Compound & Symmetry & System & Theory & Remark & Result \\
\hline
Au & Fm-3m & in tension along [111], other stresses relaxed & PBEsol & - & true tensile stress (at 1% tensile strain) 0.93 GPa; true tensile stress (at 2.5% tensile strain) 2.39 GPa; true tensile stress (at 5% tensile strain) 4.77 GPa \\
amorphous Al$_2$O$_3$ with 7.2×10¹⁴ OH/cm² & - & reaction GeH4 → GeH3* + H*, A = 1.11 nm², P = 10 Pa & transition-state theory on HSE06-D3(BJ)//r²SCAN+rVV10 & r2SCAN+rVV10 missed its lab check on sticking probabilities; includes a surface proton's move; one patch of a glass that a learned potential made; the slab has a lower form; with estimated vibrations & log10 of the rate constant of the reaction from the adsorbed state in s⁻¹ (250 °C) -0.4 \\
H$_2$S on an initially clean, non-crystalline HfO$_2$ surface & - & not dissociated, surface concentration 0.84E14 cm-2 & HSE06-D3//r²SCAN+rVV10 & not checked against measurements; one small patch, and a learned potential made the glass; at best metastable, as a reacted form is lower in r2SCAN+rVV10 & adsorption energy (negative if bound) -1.15 eV \\
gas-phase dissociative electron attachment e⁻ + GaF3(PMe3) → GaF3⁻ + PMe3 & - & - & PBE0-D3(BJ)//ωB97X-D3(BJ) & not checked against measurements & thermochemical threshold energy at 0 K -0.11 eV \\
splitting of chemisorbed CH$_2$C(CH)NCH into adsorbed CHC(CH)NCH and a hydrogen adatom on Si-terminated CoSi$_2$(111) & - & - & rev-vdW-DF2 & this method missed its lab check & activation barrier from the adsorbed reactant 0.92 eV \\
bcc Ta & - & Re$_\text{Ta}$ & RPBE & the same calculation in PBEsol missed its lab check & relaxation volume -4.5 Å³; slope of the formation energy with tensile biaxial strain in the (110) plane 52 meV/%; slope of the formation energy with tensile strain under uniaxial stress along [100] 13 meV/% \\
gaseous IrCl3(NH2) & - & name: amidotrichloroiridium & ωB97M-V//ωB97X-D3(BJ) & a ground state's spin is unsure & Ir 5d share of the extra electron's orbital in the relaxed anion 66 %; Cl 3p share of the extra electron's orbital in the relaxed anion 31 %; root-mean-square radius of the extra electron's orbital in the relaxed anion 1.8 Å \\
a-ZrO$_2$ & - & reaction Zr-O + NH3 → Zr-NH2 + H-O of one molecule with one Zr-O bond, product structure, from one representative bond of length 2.02 Å between the attacked Zr (bound to 7 O) and the departing O (bound to 3 Zr, at 107° and 145° to the bond) & r²SCAN+rVV10 & a learned potential made the glass; other bonds change too; the attacked bond doesn't fully break & Bader charge of the attacked Zr 2.63 e; Bader charge of the leaving O -1.28 e; Bader charge of the molecule's N -1.40 e; Bader charge of the transferred H 0.64 e \\
HfF$_4$(100) & - & reaction Hf* + F* + Si(CH3)3(OCH3)(g) → Hf(OCH3)* + SiF(CH3)3(g) at a top Hf atom (originally bonded to 6 F), 1.52 nm² slab cell & ωB97M-V//r²SCAN+rVV10 & not checked against measurements & reaction energy of the ligand's uptake -0.58 eV \\
amorphous mixed oxide of indium, gallium and zinc in the atomic proportions 1:3:2 & - & Ga atom (bonded to 4 O; 3.39 Å from the defect) at interstitial H (charge -1; as H on metal; nearest metals Zn at 1.7 Å, Zn at 1.7 Å, Zn at 2.4 Å, Zn at 3.1 Å and In at 3.1 Å) & HSE06 on r²SCAN geometries & such values missed their lab check; a learned potential made the glass; usually not the lowest form at this charge; the sign means little, as η is near 1 & quadrupole coupling C_Q of ⁷¹Ga 11.2 MHz \\
reaction [Zn(H$_2$O)$_6$]²⁺ + C$_2$H$_3$N ⇌ [Zn(C$_2$H$_3$N)(H$_2$O)$_5$]²⁺ + H$_2$O in aqueous solution & - & ligand, in any protonation state: acetonitrile & DLPNO-CCSD(T)/CBS//B3LYP-D4 plus ωB97M-V/SMD solvation with no outer waters & the same calculation in ωB97M-V/SMD missed its lab check; the method's mean absolute error on like measurements is 9.5 log units & log10 of the binding constant at 25 °C -1.0 \\
Ta at the coincidence boundary between Cu (111) and Ru (0001) & - & areal solute density 1/0.72 nm⁻², commensurate 13:12 surface cells, θ = 16.1°, ε(Ru) = -2.7%, -2.7% & RPBE & the same calculation in r2SCAN missed its lab check; an idealized interface, with no sites tried inside the Ru; the conductor would break within itself first & Rice-Wang change in the work of separation per solute atom (negative if embrittling) (solute on the Cu fracture surface) 1.06 eV \\
oxygen-deficient m-Hf$_{0.75}$Zr$_{0.25}$O$_2$, S.G. P21/c, 1.56% of the oxygen sublattice vacant without charge compensation & - & zero external stress, random alloy modelled by one Hf$_{24}$Zr$_8$O$_{63}$ SQS & HSE06 & not checked against measurements & shortest edge of the pseudocubic cell 5.133 Å; middle edge of the pseudocubic cell 5.180 Å; longest edge of the pseudocubic cell 5.303 Å \\
amorphous In-Ga-Zn oxide (In:Ga:Zn = 4:1:1) & - & Ga atom (bonded to 5 O; 3.96 Å from the defect) at an O vacancy (charge +2; the missing O was bonded to 2 In and 2 Ga; nearest metals Ga at 2.2 Å, In at 2.3 Å, In at 2.5 Å, Ga at 2.8 Å and Zn at 3.3 Å) & r2SCAN & not checked against measurements; a learned potential made the glass; includes a lasting rearrangement of the glass; without the cell's charged background, about 0.2 eV higher per unit of positive charge; with the core hole its sign may differ & initial-state Ga 1s binding-energy shift (relative to its element's mean in the defect-free film) 0.25 eV; initial-state Ga 1s binding-energy shift (relative to the same atom without the defect) 0.44 eV \\
NH$_2$-terminated α-cristobalite SiO$_2$(101) (4.9 NH$_2$/nm²) & - & (dimethylamino)trimethylsilane adsorbed, A = 1.63 nm², P = 10 Pa & transition-state theory on ωB97M-V//r²SCAN+rVV10 & not checked against measurements; the slab has a lower form; the surface is metastable, as it has a lower form & log10 of the equilibrium fractional coverage by the intact molecule, ignoring reactions (250 °C) -7.3 \\
gas-phase dissociative ionization e⁻ + Ru(C4H6)(CO)2 → Ru(CO)2⁺ + 1,3-C4H6 + 2 e⁻ & - & ligand: butadiene & ωB97M-V//ωB97X-D3(BJ) & not checked against measurements & thermochemical threshold energy at 0 K 9.90 eV \\
amorphous InGaZnO4 of low density (5.24 g/cm³) & - & Ga atom (bonded to 4 O; 3.56 Å from the defect) at an O vacancy holding one H (charge -1; as H on metal; the missing O was bonded to 1 Ga and 2 Zn; nearest metals Zn at 1.6 Å, Ga at 1.7 Å, Zn at 2.1 Å, Zn at 2.8 Å and Zn at 3.7 Å) & LAK on r²SCAN geometries & such values missed their lab check; a learned potential made the glass; it may ionize in a larger cell; metals trap two of the electrons, and in HSE06 such forms are almost never as stable as charge +1 & quadrupole coupling C_Q of ⁷¹Ga -8.4 MHz \\
cubic SrTiO3 & Pm-3m & Co on Ti's site & r²SCAN with HSE06 band edges & such peaks were too low in GaN; this method missed its lab check on levels & emission peak if radiative (electron capture at charge 0) 1.45 eV \\
hydrogen interstitial (H_i) in amorphous In-Zn oxide with In:Zn = 1:3 & - & simulation cell of 153 atoms, sample ID 4 & HISS + transition-state theory with r²SCAN prefactors & a learned potential made the glass; the activation energy is too high, to judge by measurements; the highest saddle's energy is only estimated & activation energy of the defect's diffusivity (charge +1, 100 to 400 °C) 1.11 eV; log10 of the diffusivity's Arrhenius prefactor in cm²/s (charge +1, 100 to 400 °C) -0.8 \\
gas-phase abstraction Al(CH3CH(CH3)O)(CH3)2 + OH → Al(CH3CH(CH2)O)(CH3)2 + H2O & - & - & ωB97X-D3(BJ) & - & C-H distance (reacting bond in the first reactant) 1.10 Å; C-H Mayer bond order (reacting bond in the first reactant) 0.97; Hirshfeld charge on the Al in the first reactant 0.61 e; Hirshfeld charge on the C at the reaction site in the first reactant -0.12 e \\
gas-phase silylation reaction RuCl4 + Si2H6 → Ru(SiH3)Cl3 + SiH3Cl & - & - & PBE0-D3(BJ)//ωB97X-D3(BJ) & not checked against measurements; a ground state's spin is unsure; a species has a lower, rearranged form & reaction enthalpy at 298 K -128.2 kJ/mol \\
loss of one H atom from adsorbed CH$_3$NH to the Mo(321) surface, leaving CH$_2$NH* and H* & - & - & harmonic transition-state theory on optB88-vdW//rev-vdW-DF2 & the same calculation in rev-vdW-DF2 missed its lab check on barriers & log10 of the forward rate constant in s⁻¹ (200 °C) 7.7; log10 of the forward rate constant in s⁻¹ (300 °C) 8.5; log10 of the forward rate constant in s⁻¹ (400 °C) 9.1; log10 of the backward rate constant in s⁻¹ (300 °C, per site at unit coverages) 6.6 \\
bulk solid In$_2$O$_3$ & Ia-3 & etch reaction 1/2 In2O3(s) + 3 CH3SH(g) → In(SCH3)3(g) + 1.5 H2O(g) & ωB97M-V//r²SCAN+rVV10 & only r2SCAN+rVV10 has a lab check's verdict & overall reaction energy per atom removed 0.77 eV \\
gas-phase ion-pair formation e⁻ + SiMe(OH)3 → SiMe(OH)2⁺ + OH⁻ + e⁻ & - & - & B2GP-PLYP-D3(BJ)//ωB97X-D3(BJ) & not checked against measurements & thermochemical threshold energy at 0 K 10.30 eV \\